Calculations on the (101) face of AgBiOSe in P4/nmm (11.0 Å film) with HSEsol+SOC (remark: doubtful: it includes the strain energy of another functional's geometry) yield a surface energy of 0.62 J/m2.